r2SCAN+U run on Mn5SiO12 (space group No. 12) finished: spin-spiral period = 16 Å, angular deviation δθ from collinearity for the nearest twisted spin pair in the magnetic spiral = 79 degrees, spin rotation per unit length along the spiral propagation direction = 231 ° per nm